First-principles data

Crystal, Symmetry, Case, Method, Atomic volume [Å3/atom]
barium calcium tin oxide Ba2CaSn3O9, "P4/mmm, No. 123", -, MACE-MPA-0 (machine-learned potential), 14.2
Ge3Si3N8, Cc, +3% biaxial strain in the (010) plane, DFT-PBE, 12.2